## Mo$_4$C$_3$Si (Pmm2), Ga on the Si site (Ga$_{Si}$), 1 out of 4
PET-OMat-S (machine-learned potential) results
substitution energy: 1.38 eV